Calculated properties

K2Sn4SeS7 (P1, #1) | HSE | first-shell K bond distance (max.) 4.069 Å
K4AuCuAsP (Cm, #8), at a pressure of 2 GPa | HSE | first-shell K bond distance (max.) 4.050 Å | ΔV/V -7.056 %
K2SnAs2 (Ibam, #72), -1.6% [010] uniaxial strain | HSE | first-shell K bond distance (max.) 4.144 Å | avg. transverse strain εT 0.523 %
K2S3 (Cmc21), +0.8% uniaxial strain along [100] | GGA-PBEsol | first-shell K bond distance (max.) 3.577 Å | avg. transverse strain εT -0.233 %